Simulation summary

We ran ωB97M-V/SMD//B3LYP-D4 on the aqueous cleavage of the Si-O bond of Si(OSiH3)3-OH (a cluster model of SiO2) by water (helped by acetic acid) (3 further explicit waters, etchant at 1 mol/L, associative path) (remark: this method missed its lab check) and found that its Gibbs free energy of the reactant complex relative to the separated reactants at 25 °C is 11.2 kJ mol⁻¹, its ΔG‡(TS1) vs. separated reactants (Si–O formation, 25 °C) is 53.0 kJ mol⁻¹, its Gibbs free energy change for forming the intermediate adduct from the separated reactants at 25 °C is 51.1 kJ mol⁻¹, its ΔG(TS2, Si–O cleavage + 2 H transfers) vs. separated reactants at 25 °C is 73.0 kJ mol⁻¹ and its ΔG of the product complex vs. separated reactants (25 °C) is 18.0 kJ mol⁻¹. We ran LC-ωPBE-D3(BJ)/SMD//B3LYP-D4 on the aqueous oxidation of the Si-Si bond of SiH(OH)-SiH2 in the ring SiH(OH)(SiH2)3 (a cluster model of amorphous silicon) by H2O2 (3 additional explicit water molecules, 1 M etchant, stepwise oxidation) (remark: this method missed its lab check) and found that its Gibbs free energy of the reactant complex relative to the separated reactants at 25 °C is 27.3 kJ mol⁻¹, its Gibbs free energy change for forming the intermediate adduct from the separated reactants at 25 °C is 69.6 kJ mol⁻¹, its ΔG‡ of TS2 measured from the separated reactants at 25 °C (Si–O formation with Si–Si and O–O scission and 4 H transfers) is 94.4 kJ mol⁻¹ and its ΔG of the product complex vs. separated reactants (25 °C) is -531.1 kJ mol⁻¹. We ran LC-ωPBE-D3(BJ)/SMD//B3LYP-D4 on the aqueous Si-O bond cleavage by the H3PO4 + H3O⁺ pair in the silylated oxide or low-k film cluster model Si(CH3)3-OSi(OH)3 (direct mechanism with no adduct intermediate, 3 additional explicit waters, preformed etchant complex at 1 mol/L) (remark: this method missed its lab check) and found that its Gibbs free energy of the reactant complex relative to the separated reactants at 25 °C is 27.6 kJ mol⁻¹ and its ΔG of the product complex vs. separated reactants (25 °C) is 12.0 kJ mol⁻¹. We ran r2SCAN-D4/SMD//B3LYP-D4 on the cleavage of the Si–Ge bond by HF in water for the Si(OH)F2-GeH3 cluster model of SiGe (1 M etchant, 3 more waters treated explicitly, associative channel) (remark: this method missed its lab check) and found that its Gibbs free energy of the reactant complex relative to the separated reactants at 25 °C is 16.0 kJ mol⁻¹, its Gibbs energy change at 25 °C on going from the separated reactants to transition state 1 (Si-F formation accompanied by 2 H transfers) is 29.3 kJ mol⁻¹, its Gibbs free energy change for forming the intermediate adduct from the separated reactants at 25 °C is 6.8 kJ mol⁻¹, its ΔG(TS2, Si–Ge cleavage + 2 H transfers) vs. separated reactants at 25 °C is 65.2 kJ mol⁻¹ and its ΔG of the product complex vs. separated reactants (25 °C) is -85.2 kJ mol⁻¹. When the gallium silicate model compound Si(OH)3-OGa(OH)2(H2O) undergoing Si–O cleavage by HF in aqueous medium (1 M etchant, 3 more waters treated explicitly, associative channel) is calculated with ωB97M-V/SMD//B3LYP-D4 (remark: this method missed its lab check; includes the metal's uptake of water; the metal may hold too few waters; forms with a further bridge, which can be much lower, were left out), the Gibbs free energy of the reactant complex relative to the separated reactants at 25 °C is -13.0 kJ mol⁻¹. We ran r2SCAN-D4/SMD//B3LYP-D4 on the aqueous cleavage of the Sb-O bond of Sb(OH)2-OSb(OH)2 (a cluster model of the native oxide of a III-V compound of Sb) by acid hydrolysis with H3O⁺ (1 M etchant, 3 more waters treated explicitly, associative channel) (remark: this method missed its lab check; probably too high, as the hydronium must stay beside the bond) and found that its Gibbs free energy of the reactant complex relative to the separated reactants at 25 °C is 14.1 kJ mol⁻¹. We ran LC-ωPBE-D3(BJ)/SMD//B3LYP-D4 on H2PO4⁻-mediated Si–N bond breaking in the Si(NH2)F2-NHSiH3 cluster model of silicon nitride in water (1 M etchant, 3 more waters treated explicitly, associative channel) (remark: this method missed its lab check) and found that its Gibbs free energy of the reactant complex relative to the separated reactants at 25 °C is 19.2 kJ mol⁻¹, its ΔG at 25 °C from the separated reactants to the first transition state (Si–O bond formation with hydrogen transfer) is 31.0 kJ mol⁻¹, its ΔG of the first intermediate (adduct) vs. separated reactants at 25 °C is -37.9 kJ mol⁻¹, its ΔG(separated reactants → transition state 2) for forming the Si–O bond at 25 °C is -4.8 kJ mol⁻¹, its G(INT2, adduct) − G(separated reactants) at 25 °C is -22.8 kJ mol⁻¹ and its Gibbs energy ΔG of transition state 3 (hydrogen transfer step) with respect to infinitely separated reactants at 25 °C is -20.5 kJ mol⁻¹. When neutral aqueous hydrolysis of Ga(OH)2(H2O)–AsH2 (a cluster mimicking GaAs) at the Ga–As bond (neat H₂O, hydrolytic route, 3 added explicit H₂O) is calculated with DLPNO-CCSD(T)/CBS//B3LYP-D4 plus ωB97M-V/SMD solvation (remark: this method missed its lab check; includes the metal's uptake of water; the metal may hold too few waters), the Gibbs free energy of the reactant complex relative to the separated reactants at 25 °C is 4.7 kJ mol⁻¹ and the ΔG of the product complex vs. separated reactants (25 °C) is 12.7 kJ mol⁻¹. When the aqueous-phase Ge–Ge cleavage reaction of Ge(GeH3)(OH)2-GeH3 (a cluster model for Ge) with F⁻ (1 extra explicit H2O, etchant concentration 1 mol/L, stepwise via adduct) is calculated with ωB97M-V/SMD//B3LYP-D4 (remark: this method missed its lab check; with so few waters the separated reactants lie too high, so the etchant seems too reactive), the Gibbs free energy of the reactant complex relative to the separated reactants at 25 °C is -1.3 kJ mol⁻¹, the ΔG‡(TS1) vs. separated reactants (Ge–F formation, 25 °C) is 18.6 kJ mol⁻¹, the ΔG of the first intermediate (adduct) vs. separated reactants at 25 °C is 8.6 kJ mol⁻¹, the G(TS2) − G(separated reactants) for the Ge–Ge bond-breaking step at 25 °C is 61.3 kJ mol⁻¹, the relative free energy of the bond-cleaved second intermediate bearing a new group on its center (25 °C, sum of isolated reactants set to zero) is 55.7 kJ mol⁻¹ and the Gibbs energy ΔG of transition state 3 (hydrogen transfer step) with respect to infinitely separated reactants at 25 °C is 79.9 kJ mol⁻¹. We ran LC-ωPBE-D3(BJ)/SMD//B3LYP-D4 on the aqueous cleavage of the Sn-O bond of Sn(OH)3-OGa(OH)2(H2O) (a cluster model of an oxide of In, Ga, Zn or Sn, such as IGZO or ITO) by HF with H3O⁺ (explicit solvation by 3 extra waters, 1 molar etchant in preassociated form, bond from metal to entering group formed first) (remark: this method missed its lab check; includes the metal's uptake of water; the metal may hold too few waters; forms with a further bridge, which can be much lower, were left out) and found that its Gibbs free energy of the reactant complex relative to the separated reactants at 25 °C is -100.7 kJ mol⁻¹, its ΔG‡(TS1) vs. separated reactants (Sn–F formation, 25 °C) is -72.0 kJ mol⁻¹ and its ΔG of the second intermediate vs. separated reactants (bond intact, new ligand other than H2O on the metal, 25 °C) is -76.0 kJ mol⁻¹. We ran r2SCAN-D4/SMD//B3LYP-D4 on the aqueous cleavage of the Si-Si bond of Si(SiH3)3-SiH3 (a cluster model of silicon) by HF2⁻ with NH4⁺ (3 further explicit waters, etchant at 1 mol/L, its parts already together, direct path with no adduct) (remark: this method missed its lab check) and found that its Gibbs free energy of the reactant complex relative to the separated reactants at 25 °C is 32.9 kJ mol⁻¹, its relative free energy of the transition state with respect to the separated reactants, Si-F forms, Si-Si breaks and H transfers, 25 °C is 143.4 kJ mol⁻¹ and its ΔG of the product complex vs. separated reactants (25 °C) is -10.2 kJ mol⁻¹. We ran ωB97M-V/C-PCM//B3LYP-D4 on the aqueous cleavage of the Si-Si bond of Si(OH)3-Si(SiH3)(GeH3)2 (a cluster model of SiGe) by OH⁻ (3 further explicit waters, etchant at 1 mol/L, associative path) (remark: this method missed its lab check) and found that its Gibbs free energy of the reactant complex relative to the separated reactants at 25 °C is -18.7 kJ mol⁻¹, its ΔG at 25 °C from the separated reactants to the first transition state (Si–O bond formation with hydrogen transfer) is 30.9 kJ mol⁻¹, its ΔG of the first intermediate (adduct) vs. separated reactants at 25 °C is 11.0 kJ mol⁻¹, its relative free energy of the bond-cleaved second intermediate bearing a new group on its center (25 °C, sum of isolated reactants set to zero) is -66.3 kJ mol⁻¹, its Gibbs energy ΔG of transition state 3 (hydrogen transfer step) with respect to infinitely separated reactants at 25 °C is -36.3 kJ mol⁻¹ and its ΔG of the product complex vs. separated reactants (25 °C) is -100.5 kJ mol⁻¹. We ran r2SCAN-D4/SMD//B3LYP-D4 on peracetic acid oxidation of the Si–H bond of the Si model cluster SiH2(SiH3)–H in aqueous solution (3 additional explicit water molecules, 1 M etchant, single-step oxidation) (remark: this method missed its lab check) and found that its Gibbs free energy of the reactant complex relative to the separated reactants at 25 °C is 25.3 kJ mol⁻¹, its Gibbs free energy of activation from the separated reactants, Si–O and H–O forming, Si–H and O–O breaking, H transferred, T = 25 °C is 94.4 kJ mol⁻¹ and its ΔG of the product complex vs. separated reactants (25 °C) is -385.8 kJ mol⁻¹. When aqueous-phase OH⁻ attack cleaving the B–O linkage of a B(OH)2-OSi(OH)3 cluster representing borosilicate glass (1 M etchant, 4 more waters treated explicitly, associative channel) is calculated with LC-ωPBE-D3(BJ)/SMD//B3LYP-D4 (remark: this method missed its lab check), the Gibbs free energy of the reactant complex relative to the separated reactants at 25 °C is -22.6 kJ mol⁻¹, the ΔG at 25 °C from the separated reactants to the first transition state (B–O bond formation with hydrogen transfer) is 12.1 kJ mol⁻¹, the Gibbs free energy change for forming the intermediate adduct from the separated reactants at 25 °C is -30.9 kJ mol⁻¹, the relative free energy of TS2 at 25 °C (B-O cleavage, separated reactants taken as zero) is 13.3 kJ mol⁻¹ and the ΔG of the product complex vs. separated reactants (25 °C) is -19.7 kJ mol⁻¹. When the cleavage of the Ge–Si bond by aqueous HF2⁻ in the Ge(SiH3)(OH)F-SiH3 cluster model of SiGe (1 M etchant, 3 more waters treated explicitly, associative channel) is calculated with r2SCAN-D4/SMD//B3LYP-D4 (remark: this method missed its lab check), the Gibbs free energy of the reactant complex relative to the separated reactants at 25 °C is 15.5 kJ mol⁻¹, the ΔG of the first intermediate (adduct) vs. separated reactants at 25 °C is 6.2 kJ mol⁻¹, the relative free energy of TS2 at 25 °C (Ge-Si cleavage, separated reactants taken as zero) is 129.7 kJ mol⁻¹, the relative free energy of the bond-cleaved second intermediate bearing a new group on its center (25 °C, sum of isolated reactants set to zero) is 119.1 kJ mol⁻¹, the ΔG(separated reactants → TS3) at 25 °C with 2 H transfers in TS3 is 129.1 kJ mol⁻¹ and the ΔG of the product complex vs. separated reactants (25 °C) is -31.4 kJ mol⁻¹. We ran PBE0-D3(BJ)/SMD//B3LYP-D4 on the wet-etch reaction in which aqueous OH⁻ breaks the Si-Si bond of silicon modeled as a Si(SiH3)F2-SiH3 cluster (1 extra explicit H2O, etchant concentration 1 mol/L, stepwise via adduct) (remark: this method missed its lab check; with so few waters the separated reactants lie too high, so the etchant seems too reactive) and found that its Gibbs free energy of the reactant complex relative to the separated reactants at 25 °C is 29.4 kJ mol⁻¹, its Gibbs free energy change for forming the intermediate adduct from the separated reactants at 25 °C is -78.3 kJ mol⁻¹, its ΔG‡ measured from the separated reactants at 25 °C (TS2: Si–Si scission and H transfer) is -38.9 kJ mol⁻¹ and its ΔG of the product complex vs. separated reactants (25 °C) is -168.3 kJ mol⁻¹.